DFT results

| Crystal | Symmetry | Case | lab value | Functional | Remark | Computed band gap [eV] |
|---|---|---|---|---|---|---|
| FHNa | No. 12 | - | - | DFT-HSE06 | - | 8.36 |
| Hg<sub>4</sub>Se<sub>2</sub>Te<sub>5</sub>Zn<sub>3</sub> | No. 160 | - | - | HISS+SOC | doubtful: the gap is so narrow that the bands may be crossed or inverted | 0.13 |
| ordered W<sub>0.25</sub>Mo<sub>0.75</sub>S<sub>0.25</sub>Se<sub>1.75</sub> | No. 156 | at 3 GPa | - | r2SCAN+D3(BJ) | - | 0.65 |
| TiIr6Rh | Fm-3m | - | - | HISS | - | 0.00 |
| AgCuGeHgSe<sub>4</sub> | No. 82 | -1% biaxial strain in the (100) plane | - | HISS | - | 0.90 |
| LiVS3 | Cm | - | - | r2SCAN+D3(BJ)-ATM | - | 1.06 |
| MgRhSb (magnesium rhodium antimonide) | No. 216 | - | - | DFT-r2SCAN | - | 0.00 |
| Hf<sub>3</sub>RuZn<sub>2</sub> intermetallic | No. 123 | - | - | PBEsol+DMFT | - | 0.00 |
| Br<sub>2</sub>ClY | No. 1 | - | - | r2SCAN+D3(BJ) | - | 4.43 |
| MgScTa intermetallic | No. 107 | - | - | TM | - | 0.00 |
| AgAlCl<sub>6</sub>CsFr | No. 216 | - | - | DFT-r2SCAN | - | 2.89 |
| α-gallium nitride | - | +2.4% uniaxial strain along [11-20], other dimensions held | unstrained GaN (wurtzite, P63mc): band gap 3.44 eV (300 K) | DD-r2SCANH | - | 3.29 |
| chalcopyrite AgSe<sub>2</sub>Tl | - | -1.5% biaxial strain in the (100) plane | unstrained AgSe2Tl (phase not stated): band gap 0.7 eV | SCAN | - | 0.00 |
| CaRuAl<sub>2</sub> intermetallic | No. 123 | - | - | DFT-HSE06 | - | 0.00 |
| MoRh | Cmmm | - | MoRh (phase not stated): band gap 0 eV (a metal, no gap) | DFT-r2SCAN | - | 0.00 |
| LuPt intermetallic | No. 63 | on the lattice of YPt | - | DFT-HSE06 | - | 0.00 |
| N<sub>4</sub>PtSi<sub>4</sub>Zn | No. 132 | - | - | optB86b-vdW | - | 1.58 |
| CdO<sub>6</sub>TeTi | No. 149 | on the lattice of MgTiTeO6 | - | mTASK | - | 3.33 |
| Cd5Sn3Se8 | R-3m | +3% biaxial strain in the (0001) plane, other dimensions held | - | DFT-HSE06 | - | 0.00 |
| In<sub>2</sub>GaN<sub>3</sub> (indium gallium nitride) | No. 164 | +0.75% uniaxial strain along [0001] | - | GW (G₀W₀@HSE06) | - | 1.49 |
| Zr4C5 | I4/m | - | - | DFT (LDA) | - | 0.00 |
| MnCo<sub>2</sub>In<sub>3</sub> intermetallic | No. 123 | - | - | HSEsol | - | 0.00 |
| ruthenium tetracarbonyl | No. 72 | - | - | rVV10 | - | 2.08 |
| Pd<sub>5</sub>Zn<sub>2</sub>Cu intermetallic | No. 139 | on the lattice of Pd5Au2Cu | - | DFT-HSE06 | - | 0.00 |
| HgO<sub>6</sub>Ra<sub>2</sub>Se | No. 225 | - | - | HISS+SOC | doubtful | 1.30 |
| As<sub>2</sub>S<sub>3</sub>SeSr | No. 1 | - | - | DFT-HSE06 | - | 2.08 |
| KZnAuSe<sub>2</sub> (potassium zinc gold selenide) | No. 67 | - | - | DFT-HSE06 | - | 2.31 |
| Mg<sub>2</sub>GaBiO<sub>6</sub> (magnesium gallium bismuth oxide) | No. 146 | -4.5% biaxial strain in the (10-10) plane | - | DFT-HSE06 | - | 3.06 |
| matlockite-type BrFPb | - | on the lattice of PbFCl | - | DFT-r2SCAN | - | 2.99 |
| 2H graphite (carbon) | - | +1.2% shear strain between [11-20] and [0001] | unstrained C (graphite, P63/mmc): band gap 0.0 eV (0 K) | HSE03 | - | 0.00 |
| Sc3In3ZrSe8 | R-3m | - | - | HSEsol | - | 0.42 |
| PdIr7Si4 | I-42m | - | - | DFT-r2SCAN | - | 0.00 |